Simulation summary

gas-phase ion-pair formation e⁻ + GeH3(OiPr) → GeH3⁻ + OiPr⁺ (rearranged) + e⁻; PBE0-D3(BJ)//ωB97X-D3(BJ) (remark: not checked against measurements); thermochemical onset at 0 K: 7.63 eV
Al<sub>3</sub>Ti in I4/mmm, shear displacement by [100] across the (010) plane, interplanar spacing 1.91 Å at the slip plane; DFT-r2SCAN; length of the slip vector, b: 3.825 Å